First-principles data

## Rh2CoPb [I4/mmm]
PBEsol results
near-Fermi-level density of states (DOS, window half-width ≈ 0.2 eV): 1.104 states/eV per atom
Fermi velocity averaged over the Fermi surface: 2.525 10⁵ m/s
DOS spin polarization near EF: -54.75 %
GH: 59.82 GPa
isotropic Young's modulus in the Voigt–Reuss–Hill (VRH) scheme: 162.7 GPa
elastic stiffness constant C11: 229.2 GPa

## Mn4GaZn [Cmmm]
r²SCAN results
remark: doubtful: a missing or small moment may come from starting with too little spin, or none
formation energy per atom: 0.3 eV per atom

## C2Cl3N [P21/c], at 1.5 GPa
r2SCAN+D3(BJ) results
volumetric mass density: 2.147 g/cm³
average distance from each atom to its closest neighbor: 1.513 Å
mean radius of the first coordination shell around the chlorine site: 1.774 Å

## Sr3PbS4 [P4/mmm]
PBEsol results
electron band mass: 0.20 mₑ

## KBe4As2P [C2/m]
TM results
volume per atom: 16 Å^3/atom

## SrLaAsSe [P2/m]
HSE06 results
volumetric mass density: 5.217 g/cm³
average distance from each atom to its closest neighbor: 3.070 Å

## Be2Ag4SiGeS8 [Amm2]
r²SCAN results
volume per atom: 19 Å^3/atom

## Ti2NbN3 [Immm]
optB88-vdW results
volume per atom: 10 Å^3/atom

## Hf3Nb3Ru4Ir2 [P4/mmm]
LDA results
near-Fermi-level density of states (DOS, window half-width ≈ 0.4 eV): 0.982 states/eV per atom

## Rh3Cu2Ag2 [Cmcm]
LDA results
magnetic moment: 0.0 Bohr magnetons per atom

## ordered Hf0.5Zr0.5SnO4 [Pm]
r²SCAN results
volumetric mass density: 7.531 g/cm³
average distance from each atom to its closest neighbor: 2.037 Å
length of lattice vector a: 6.031 Å
b lattice parameter: 3.463 Å
unit-cell edge length c: 7.185 Å
β angle of the conventional unit cell: 111.0 deg

## ZrTa2C3 [I4/mmm], +2.4% [100] uniaxial strain, lateral dimensions fixed
PBEsol results
near-Fermi-level density of states (DOS, window half-width ≈ 0.2 eV): 0.305 states/eV per atom
strain energy Es: 10.84 meV/atom
axial stress under uniaxial loading (tensile positive): 12.33 GPa

## CdAl4Sb4Se [R3m], uniaxially strained by -1.2% along [11-20]
LDA results
harmonic average of the effective mass of holes over crystal directions: 0.182 mₑ

## Re3Fe [P6_3/mmc], lattice parameters set to Mn3Fe values
r²SCAN results
near-Fermi-level density of states (DOS, window half-width ≈ 0.2 eV): 0.701 states/eV per atom

## MnPdNiGa [I-4m2]
LDA results
near-Fermi-level density of states (DOS, window half-width ≈ 0.2 eV): 0.485 states/eV per atom
Fermi velocity averaged over the Fermi surface: 3.733 10⁵ m/s
DOS spin polarization near EF: -22.17 %
max. atomic spin moment ms: 3.215 Bohr magnetons
magnetocrystalline anisotropy energy (MAE, easy axis positive): -0.148 meV/atom
magnetocrystalline anisotropy energy per unit volume (positive values favor an easy axis): -1.901 MJ/m³

## Hg3SnSe2Br6 [C2/m]
PBEsol results
volume per atom: 32 Å^3/atom

## BaMnSb2O8 [C2/m], spins up-up-down
LDA results
max. atomic spin moment ms: 2.548 Bohr magnetons
energy difference ΔE with respect to the FM-initialised solution: -18.38 meV per Mn atom

## Zr3Au2In [P4/mmm], uniaxially strained by +1% along [001]
r²SCAN results
length of lattice vector a: 3.127 Å
unit-cell edge length c: 12.50 Å
volumetric mass density: 10.63 g/cm³
average distance from each atom to its closest neighbor: 3.002 Å
shortest Au–neighbor distance in the first coordination shell: 2.973 Å
maximum first-shell Au–neighbour separation r_max: 3.127 Å

## Ir3Pb4 [R-3m]
optPBE-vdW results
formation energy per atom: 0.2 eV per atom

## Zr4RuPd [P4/mmm]
r²SCAN results
calculated bandgap energy: 0.0 eV

## RhIn2 [I4/mcm]
MACE-MPA-0 (machine-learned potential) results
GH: 40.29 GPa
isotropic Young's modulus in the Voigt–Reuss–Hill (VRH) scheme: 101.9 GPa
elastic stiffness constant C11: 117.3 GPa
elastic stiffness constant C12: 69.69 GPa
elastic stiffness constant C13: 35.18 GPa
elastic stiffness constant C33: 134.3 GPa

## W2S [C2/m]
PBEsol results
near-Fermi-level density of states (DOS, window half-width ≈ 0.4 eV): 0.549 states/eV per atom

## Co2Se3 [P2_1/m]
r²SCAN results
length of lattice vector a: 6.133 Å
b lattice parameter: 3.494 Å
unit-cell edge length c: 8.285 Å
volumetric mass density: 6.813 g/cm³
average distance from each atom to its closest neighbor: 2.347 Å
β angle of the conventional unit cell: 103.1 deg

## Hf2ZrW3N6 [P-62m]
TPSS results
formation energy per atom: -0.9 eV per atom